Computed values

According to rev-vdW-DF2, Pt₃Cd₃Ga₂ [No. 25] (under uniaxial strain of +0.8% in the [001] direction) has a DOS near EF (about ±0.2 eV) of 0.332 states/eV per atom.
According to r2SCAN+rVV10, Ge₂SbInTe₅ [No. 156] (ε_biax = -1.2% in the (0001) plane) has a DOS near EF (about ±0.4 eV) of 0.248 states/eV per atom, an E(ε) − E(0) of 2.112 meV atom⁻¹ and a mean in-plane normal stress in the tension-positive convention of -0.865 GPa.
At the SevenNet-l3i5 (machine-learned potential) level, NbCrCN [No. 156] (+3% biaxial strain in (11-20), no Poisson relaxation) shows an E(ε) − E(0) of 22.54 meV atom⁻¹ and a mean in-plane normal stress in the tension-positive convention of 9.248 GPa.
According to r2SCAN, Li3PO4 [Pmn21] (on the lattice of Li3VO4) has a static dielectric constant ε0 of 6.
At the SCAN level, MgAl2ZrO6 [P4/mmm] shows a V/N of 9 Å^3/atom.
At the PBEsol level, copper iron diselenide [No. 111] (ε_biax = +1.5% in the (001) plane) shows a magnetic moment of 0.0 μB/atom.
At the PBEsol level, CrFeNi₂ [No. 47] shows a ρ_calc of 8.702 g/cm3, an average nearest-neighbor distance of 2.427 angstrom, an a-axis length of 2.459 angstrom, a b of 3.593 angstrom, a cell parameter along the c axis of 4.864 angstrom and an average distance from the Cr site to its 12 nearest neighbors of 2.479 angstrom.
According to PBE, BaZn₂CTe [No. 156] has a Voigt–Reuss–Hill shear modulus of 17.71 GPa, a VRH Young's modulus of 47.51 GPa, an elastic constant C11 of 63.48 GPa, an elastic constant C12 of 45.92 GPa, an elastic constant C13 of 31.44 GPa and an elastic constant C33 of 109.5 GPa.
At the PBE level, aluminum orthoniobate [No. 115] shows a lowest zone-center optical phonon frequency (negative if imaginary) of 49.81 cm^-1, a ⟨ε∞⟩ of 6.115, an isotropically averaged refractive index n(λ → ∞) of 2.473 and an optical birefringence (extraordinary minus ordinary) of -0.374.
At the revPBE level, Co₂Ru₂SiGe [No. 187] (at 4 GPa) shows a DOS near EF (about ±0.2 eV) of 1.385 states/eV per atom and a max. atomic spin moment ms of 0.000 μ_B.
According to PET-OMat-S (machine-learned potential), Ca₄GeN₄ [No. 14] has a V/N of 16 Å^3/atom.
At the SevenNet-0 (machine-learned potential) level, TaNb₂C₃ [No. 71] (ε_biax = +1.5% in the (001) plane) shows a V/N of 12 Å^3/atom.